DFT results

Zr4CN in Cmmm, +2% biaxial strain in the (010) plane by r²SCAN -> a 7.855 angstrom, b 7.632 angstrom, c 3.423 angstrom, calculated density 6.325 g/cm^3, nearest-neighbor distance averaged over all atoms 2.293 angstrom, shortest Zr–neighbor distance in the first coordination shell 2.258 angstrom
TiVW2N4 in Amm2 by r2SCAN+SOC -> E_form -1.02 eV per atom
In2S in Cmcm, -4.5% biaxial strain in the (001) plane by vdW-DF-C09 -> volume 22.7 Å³ per atom
N2S3O2 in C2/c, at 4 GPa by LDA -> volume 13.3 Å³ per atom